Pd4Se (space group P-421c), +0.5% biaxial strain in the (001) plane by r2SCAN => volume per atom 15.9 Å³ per atom